{"compound": "SrPb3TiVO8", "space_group": "#38", "method": "r²SCAN", "maximum local spin moment [Bohr magnetons]": 0.952}